Simulation summary

Li-P co-doped wurtzite AlN with 4.17% Li and 4.17% P on the cation sites, stress-free, one quasi-random Al44Li2P2N48 cell, single domain by GGA-PBEsol (remark: not checked against measurements) → e33 1.60 C/m², e31 -0.64 C/m², e15 -0.33 C/m², clamped-film piezoelectric coefficient e31,f -1.13 C/m²
thin melt-quenched SiOCH film on hcp Ru(10-10), layer of 63 atoms per nm², mean of 2 samples, cut with its top layer 0.78 Å above the next, 92 Å² surface cell by PBEsol + Boltzmann transport (remark: the same calculation in r2SCAN missed its lab check; a learned potential made the layer) → diffuse scattering fraction 1 - p (0 for specular scattering) 0.811, current-direction-averaged slope of film resistivity versus inverse thickness per surface, thick-film limit 5.50 μΩ cm nm, (ρ − ρ_bulk)·d per surface of a thick film, current parallel to [1-210] 7.50 μΩ cm nm, (ρ − ρ_bulk)·d per surface of a thick film, current parallel to [0001] 3.51 μΩ cm nm